First-principles data

Crystal, Case, Theory, Remark, Result
"loss of one O atom from adsorbed HCHO to the N/Ti-terminated TiN(100) surface, leaving CH2* and O*", -, rev-vdW-DF2, "this method missed its lab check; the barrier may be too low, as DFT didn't follow the whole path", activation energy (E_a) relative to the adsorbed reactant state 1.04 eV; E_TS − E(gas-phase reactant) -0.24 eV
water attack on SiH2(SiH3)-H (a cluster analogue of silicon) with Si–H bond rupture in aqueous media, "model with 3 extra explicit waters, reacting directly in pure water without forming an adduct", ωB97M-V/SMD//B3LYP-D4, this method missed its lab check, "ΔE_elec of the reactant complex vs. separated reactants -14.5 kJ mol⁻¹; electronic energy of the transition state relative to the separated reactants (Si-O forms, Si-H breaks and 4 H transfers) 89.9 kJ/mol; electronic energy of the exit-channel complex relative to the separated-reactant asymptote -51.8 kJ mol⁻¹"